(100) face of bare copper, ordered monolayer of the amine C8H19N (R-NH2 → RNH2*, R = octyl), packing density 4.51 molecules/nm², 2 per supercell
functional: rev-vdW-DF2
remark: not checked against measurements; not every molecule is bonded to the surface
energy of reaction per attached molecule starting from the unfunctionalised substrate and the gas (negative if downhill): -1.26 eV
reaction energy per unit area relative to the uncoated surface and gas-phase molecules (negative = favorable): -5.7 eV/nm²